Simulation summary

Within r2SCAN+rVV10, one He atom in normal-density amorphous SiO2 generated by bond switching (remark: the glass is a bond-switching model) is found to have a solution energy at the lowest site (from the free gas, negative if bound, median over 5 cells) of -0.04 eV and a solution energy at the lowest site with zero-point energy (from the free gas, negative if bound, median over 5 cells) of -0.03 eV.
One Xe atom in porous organosilica glass (SiCOH) with Me/Si = 2/3 (simulation cell: Si27C18O45H54) was studied in r2SCAN on r2SCAN+rVV10 geometries (remark: not checked against measurements; the glass is a bond-switching model), where its solution energy at the lowest site (from the free gas, negative if bound, median over 5 cells) equals -0.06 eV.